r²SCAN gives GeSi9C4 (Cm, #8) a minimum first-shell coordination distance d_min of C of 1.896 Å and a distance from C to its farthest first-shell neighbor of 2.053 Å.